Q: What does PET-OMat-S (machine-learned potential) give for a neutral Zn vacancy defect (site 1 of 3) in tetragonal Ga3InZn4La2 in P-4m2, No. 115 (30-atom cell, μi = μi(pure element))?
A: The formation energy is 1.27 eV.